Calculated properties

WGa [C2/m]; r²SCAN; net spin moment: 0.0 μB per atom
LuWN3 [No. 62]; r²SCAN; E_f: -1.1 eV per atom
Y4FeAs4O [No. 107]; r2SCAN+rVV10; E_f: -1.9 eV per atom
LiGeTe2 [No. 10]; r2SCAN+rVV10; bulk modulus B: 24 GPa